Crystal & Space group & Theory & Lowest optical phonon frequency at Γ (imaginary shown as negative) [cm⁻¹] \\
\hline
InGaS$_3$ & R32 & MACE-MPA-0 (machine-learned potential) & 57.51 \\